r2SCAN+rVV10 gives AgBi2US6 (space group R3) a ΔHf of -0.75 eV atom⁻¹.
r2SCAN predicts that Sr2PtP2 (space group C2/m) has a Sr 4d partial density of states at the Fermi level per eV per Sr atom of 0.17, a Pt 5d partial density of states at the Fermi level per eV per Pt atom of 0.35 and a P 3p partial density of states at the Fermi level per eV per P atom of 0.30.